crystal, space group, case, method, remark, surface energy γ [J/m²]
paraelectric SbSI, Pnma, (103) surface, r2SCAN+rVV10, -, 0.26
PaTiTc2, Fm-3m, (111) surface, DFT (r2SCAN), -, 1.88
Zr5N2, C2/c, (21-1) surface, DFT-PBEsol, -, 2.13
(001)-oriented alpha-zirconium monosilicide surface, -, -, DFT (r2SCAN), -, 1.89
CuV2O6, P-1, (010) surface, DFT (r2SCAN), perhaps lowered by a distortion, 0.58
LaY7V8O32, I-4, (100) surface, DFT (r2SCAN), -, 1.37
(111)-oriented Bi12GaO20 surface, #197, -, r2SCAN+rVV10, -, 0.77
(010)-oriented BaPdS2 surface, #63, -, DFT (r2SCAN), -, 0.47
(0001)-oriented Rh3TlPbS2 surface, #166, -, r2SCAN+rVV10, -, 0.89
(041)-oriented Tb2Ni2In surface, #65, spin-paired calculation, DFT (r2SCAN), -, 1.24
(112)-oriented BaLa2ZnS5 surface, #140, -, DFT (r2SCAN), -, 0.62
(111)-oriented CaCu surface, #63, -, DFT (r2SCAN), -, 0.74
(21-31)-oriented Ca2Ag12Ga5 surface, #166, -, DFT (r2SCAN), -, 0.90
Zr2Zn2In, Cmmm, (021) surface, DFT (r2SCAN), -, 1.74
lithium aluminate (LiAlO2), #122, (111) face, DFT (r2SCAN), -, 1.69
(20-1)-oriented La7MnTa8O8N16 surface, #1, -, DFT (r2SCAN), -, 1.51
(332)-oriented Hf2Ga surface, #140, -, DFT (r2SCAN), -, 2.04
(102)-oriented La2NiSb surface, #62, -, r2SCAN+rVV10, -, 1.12
(100)-oriented Aurivillius-phase Bi2W2O9 surface, #60, -, DFT (r2SCAN), -, 0.91
CsLiZn3O4, Cm, (010) surface, DFT (r2SCAN), -, 0.83
(100)-oriented L21 Co2CrGa surface, -, -, DFT (r2SCAN), -, 2.53
(110)-oriented AgCd2AlS4 surface, #121, -, r2SCAN+rVV10, -, 0.65
(10-12)-oriented PrAl2Si2 surface, #164, -, DFT-PBEsol, -, 0.99
(100)-oriented AcGaO3 surface, #221, -, DFT (r2SCAN), -, 1.66
(111)-oriented Cu2HfSn surface, #225, -, DFT (r2SCAN), -, 0.79
BaAg4, C2/m, (001) surface, DFT (r2SCAN), -, 0.66
(010)-oriented TbSnGe surface, #63, -, DFT (r2SCAN), -, 0.77
calcium pyrotantalate (Ca2Ta2O7), #227, (111) face, DFT (r2SCAN), -, 1.57
LaSi2, P6/mmm, (21-31) surface, DFT (r2SCAN), -, 0.78
(2-10)-oriented NbWO5 surface, #2, -, r2SCAN+U, -, 1.08
(100)-oriented CaPdAs surface, #62, -, DFT (r2SCAN), -, 0.96
(20-21)-oriented WFe2 Laves phase surface, -, -, DFT (r2SCAN), -, 2.97